[AM05] monoclinic BaSrPtO3 (C2/m), (100) facet, t_film = 19.4 Å: electron affinity = 1.3 eV
[LDA] Sb2S3, 2D sheet: electron affinity = 4.2 eV
[LDA+SOC] trigonal RhTeBr (P3m1), 2D sheet, 3L (remark: doubtful): electron affinity = 4.2 eV
[HISS] rhombohedral AgMnSe2 (R3m), (11-20) facet, t_film = 7.3 Å (remark: not the ground state; doubtful: this k-mesh is coarse for a metal): electron affinity = 5.4 eV
[HSE06] monoclinic Cd3ZnSe3Te (Cm), (010) facet, t_film = 10.7 Å: electron affinity = 3.9 eV
[PBEsol] tetragonal Na2CdSnS4 (I-4), (100) facet, t_film = 12.9 Å: electron affinity = 4.1 eV
[HSE06] FrYO2 (P63/mmc), (11-20) surface, 7.1 Å film: electron affinity = 0.9 eV
[SG4] tetragonal BeCu2I4 (I-42m), (101) facet, t_film = 5.3 Å: electron affinity = 2.5 eV
[r2SCAN+D3(BJ)] BiSb3Se4Te2 (Cm), sheet, 2 layers (remark: doubtful): electron affinity = 4.7 eV
[TPSS] monoclinic HgTeSe2 (C2/m), 2D sheet, 2L: electron affinity = 4.1 eV
[r²SCAN] GaAl2B2N5 (Imm2), (010) surface, 21.4 Å film: electron affinity = 1.8 eV
[rVV10] rhombohedral InNbO3 (R-3), 2D sheet, 2L: electron affinity = 3.4 eV